First-principles data

amorphous In-Ga oxide (In:Ga = 3:1), O atom (neighbours Ga at 1.82 Å (which has 4 O), In at 2.08 Å (5 O), In at 2.13 Å (5 O)), defect-free, quenched sample 3, 1 eV broadening, energy scale calibrated to ZnO's measured peak by r2SCAN with half a core hole (remark: not checked against measurements; a learned potential made the glass) → cross section at the 1st of 3 maxima in the O K-edge NEXAFS spectrum 0.82 Mb, O K-edge XAS peak cross-section (peak 2 of 3) 1.03 Mb, maximum cross-section of the 3rd of 3 peaks in the O K-edge absorption spectrum 0.93 Mb
amorphous phase of InGaZnO4 (270 K/ps quench), Zn atom (bonded to 4 O at 1.91 to 2.06 Å), defect-free, quenched sample 8 by r2SCAN with semicore states (remark: such values missed their lab check; a learned potential made the glass) → ⁶⁷Zn NMR quadrupolar coupling parameter C_Q -23.7 MHz
the gas-phase ion-pair formation e⁻ + CF2I2 → CFI2⁺ + F⁻ + e⁻ by CCSD(T)//ωB97X-D3(BJ) (remark: not checked against measurements) → thermodynamic threshold (T = 0 K) 8.99 eV
the reaction Ti(CH3)2Cp2* → Ti(CH3)Cp2* + CH3* on Si-terminated C54-TiSi2(111) precovered with 8.8 Si per nm², 1.82 nm² cell by harmonic transition-state theory on r2SCAN+rVV10//rev-vdW-DF2 (remark: the same calculation in rev-vdW-DF2 missed its lab check on clean surfaces' barriers; a pose with a barely broken bond is lower; an adsorbed state may be short-lived; the search may have missed a lower arrangement of the layer; may be too fast, as any rise to the separated fragments isn't counted) → lg(k_fwd/s⁻¹) at 200 °C 12.2, lg(k_fwd/s⁻¹) at 300 °C 12.2, lg(k_fwd/s⁻¹) at 400 °C 12.1
single Cu adatom on the Mo(110) surface whose outermost layer is one-quarter In by RPBE (remark: not checked against measurements; the added element's arrangement is assumed) → lowest hopping diffusion barrier 0.609 eV
methylated a-SiO2 representing SiOCH, with surface densities of 2.8 nm⁻² for Si-CH3 and 1.4 nm⁻² for OH, reaction O-H* + Ru(acac)3 → O-Ru(acac)2* + Hacac (Ru(acac)3 = tris(acetylacetonato)ruthenium) at a full inhibitor layer of acetic acid (bound by AcOH + OH* → C2H3O2* + H2O; 0.7 per nm²), 1.45 nm² cell by rev-vdW-DF2//r2SCAN+rVV10 (remark: not checked against measurements; crowded by its periodic images; one patch of a glass that a learned potential made; the slab may have a lower form) → transition-state energy relative to the adsorbed state 2.36 eV
biaxially strained (−1.5%) clean Si(001)-(2×1), reaction SiH2Cl2(g) → SiH2Cl* + Cl* (dissociative adsorption; the two halves go to the two atoms of one dimer) at whichever two nearby dimer atoms give the lowest path (bare Si and bare Si), 2.29 nm² cell by r2SCAN+rVV10 → TS distance between the two Si atoms that become bonded 2.83 Å, TS distance between the Cl and Si atoms that become bonded 2.33 Å, d(Si–Cl) at the TS (bond cleaved) 2.21 Å, lower bound on the imaginary mode frequency at the first-order saddle point 58 cm-1
Cl* + HI* → I* + HCl* on Ru(0001) by rev-vdW-DF2 (remark: this method missed its lab check; a lower minimum lies just before the saddle) → barrier height from the separately adsorbed reactants 0.04 eV
clean W(110) surface, reaction MoOF4 → MoF4* + O* at a full inhibitor layer of acetic acid (bound by AcOH → C2H3O2* + ½ H2; 7.4 per nm²), 1.48 nm² cell, gas at 10 Pa by transition-state theory on r2SCAN+rVV10 (remark: not checked against measurements; each molecule is taken to wait as the bound ion; from a constrained structure, not a true saddle; the adsorbed precursor is ionized, so this holds only at about one per cell; the inhibitors move aside, over an unknown barrier; the product can fall back, so it assumes a further step that takes 1 s; with estimated vibrations) → log10 of the site-normalised net rate (s⁻¹) at 250 °C, parallel reactions not considered -8.8, log10 of the site-normalised net rate (s⁻¹) at 400 °C, parallel reactions not considered -6.1, log10 of the site-normalised net rate (s⁻¹) at 550 °C, parallel reactions not considered -6.1
amorphous phase of In-Ga-Zn-O with 2:1:1 cation stoichiometry, O atom (bonded to 3 In and 1 Ga; 2.68 Å from the defect) at an O vacancy holding one H (charge +1; as H on metal; the missing O was bonded to 1 In and 2 Ga; nearest metals Ga at 1.8 Å, In at 2.0 Å, Ga at 2.7 Å, Zn at 3.2 Å and In at 3.3 Å) by r2SCAN (remark: such values missed their lab check; a learned potential made the glass; the sign means little, as η is near 1) → nuclear quadrupole coupling constant C_Q of ¹⁷O -3.26 MHz, ηQ 0.96
NH2/NH-terminated amorphous Si3N4 (4.3 NH2/nm², 4.3 NH/nm²), reaction [C4H10O3Si]H* + Hf(NMe2)4 → [C4H10O3Si]Hf(NMe2)3* + HNMe2 (Hf(NMe2)4 = tetrakis(dimethylamido)hafnium) at a full inhibitor layer of butyltrihydroxysilane (bound by Si(nBu)(OH)3 + NH2* → SiC4H11O3* + NH3; 3.4 per nm²), less one molecule per cell,, 1.16 nm² cell, gas at 10 Pa by transition-state theory on r2SCAN+rVV10 (remark: not checked against measurements; an unconfirmed saddle; its edge-sharing tetrahedra may be unusually reactive; one patch of a glass that a learned potential made; the reference layer relaxed to a lower form; the slab has a lower form; with estimated vibrations) → Arrhenius activation energy of the reaction from the adsorbed state at 250 °C 0.06 eV, log10 of the pre-exponential factor for the reaction from the adsorbed state in s⁻¹ at 250 °C 9.5, log10 of the rate constant from the adsorbed state in s⁻¹ at 250 °C 8.9, log10 of the back-reaction rate constant in s⁻¹ at 250 °C 7.3, log10 of the reaction probability per surface collision at 250 °C 0.0
gas-phase ion-pair formation e⁻ + GeMe3(OMe) → GeMe2(OMe)⁺ + CH3⁻ + e⁻ by ωB97M-V//ωB97X-D3(BJ) (remark: not checked against measurements) → thermodynamic threshold (T = 0 K) 9.65 eV